Simulation summary

amorphous SiO2 with 4.1 OH/nm², reaction O-H* + MoO2Cl2 → O-MoO2Cl* + HCl at a full inhibitor layer of butyltrihydroxysilane (bound by Si(nBu)(OH)3 + H* → SiC4H11O2* + H2O; 2.8 per nm²), less one molecule per cell,, 1.45 nm² cell, gas at 10 Pa by transition-state theory on r2SCAN+rVV10 (remark: not checked against measurements; one patch of a glass that a learned potential made; the slab has a lower form; with estimated vibrations) → Arrhenius activation energy of the reaction from the adsorbed state (400 °C) 0.49 eV, log10 of the prefactor of the reaction from the adsorbed state in s⁻¹ (400 °C) 13.2, log10 of the rate constant of the reaction from the adsorbed state in s⁻¹ (400 °C) 9.6, log10 of the reverse rate constant in s⁻¹ (400 °C) 9.7, Arrhenius activation energy of desorption of the gaseous product (400 °C) 0.46 eV, log10 of the prefactor of desorption of the gaseous product in s⁻¹ (400 °C) 16.3
bare W(110) slab, reaction Mo(NtBu)2(NMe2)2 → Mo(NtBu)2(NMe2)* + NMe2* (Mo(NtBu)2(NMe2)2 = bis(tert-butylimido)bis(dimethylamido)molybdenum) at a full inhibitor layer of trimethoxy(propyl)silane (bound by Si(nPr)(OMe)3 → SiC5H13O2* + CH2O* + ½ H2; 2.0 per nm²), 1.48 nm² cell, gas at 10 Pa by transition-state theory on optB88-vdW//r2SCAN+rVV10 (remark: not checked against measurements; the inhibitors move aside, over an unknown barrier; with estimated vibrations) → Arrhenius activation energy of the reaction from the adsorbed state (250 °C) 3.37 eV, log10 of the rate constant of the reaction from the adsorbed state in s⁻¹ (250 °C) -23.2, log10 of the reaction probability per collision (250 °C) -32.7
amorphous Si3N4 surface with 4.3 NH2 nm⁻² and 4.3 NH nm⁻², reaction Ru(tmm)(CO)3 → Ru(tmm)(CO)2* + CO (Ru(tmm)(CO)3 = tricarbonyl(trimethylenemethane)ruthenium) at a full inhibitor layer of trichloro(propyl)silane (bound by Si(nPr)Cl3 + H* → SiC3H7Cl2* + HCl; 2.6 per nm²), less one molecule per cell,, 1.16 nm² cell, gas at 10 Pa by transition-state theory on HSE06-D3(BJ)//r2SCAN+rVV10 (remark: not checked against measurements; an unconfirmed saddle; its edge-sharing tetrahedra may be unusually reactive; one patch of a glass that a learned potential made; the slab has a lower form; with estimated vibrations) → Arrhenius activation energy of the reaction from the adsorbed state (250 °C) 1.98 eV, log10 of the rate constant of the reaction from the adsorbed state in s⁻¹ (250 °C) -5.6, log10 of the reverse rate constant in s⁻¹ (250 °C) 10.7, log10 of the reaction probability per collision (250 °C) -19.1
bare Ru(0001) slab, reaction Hf(NMe2)4 → C8H23HfN4* + H* (by C-H scission; Hf(NMe2)4 = tetrakis(dimethylamido)hafnium) at a full inhibitor layer of butanoic acid (bound by nPrCOOH → C4H7O2* + ½ H2; 6.3 per nm²), less one molecule per cell,, 1.57 nm² cell, gas at 10 Pa by transition-state theory on rev-vdW-DF2//r2SCAN+rVV10 (remark: not checked against measurements; with estimated vibrations) → Arrhenius activation energy of the reaction from the adsorbed state (250 °C) 2.35 eV, log10 of the rate constant of the reaction from the adsorbed state in s⁻¹ (250 °C) -14.0, log10 of the reaction probability per collision (250 °C) -29.5